Simulation summary

Task: estimate the rev-vdW-DF2 result for the band of the bend of SiH bonded to three Si (4 modes per cell) at the reacting site before the step Si-H* + MoO2Cl2 → Si-MoO2Cl* + HCl on H-terminated Si(100)-(2×1) (one H per dimer atom) (slab model with a cell area of 1.2 nm²) (remark: not checked against measurements).
Answer: IIR per cell (E ⊥ surface) 0.4 km/mol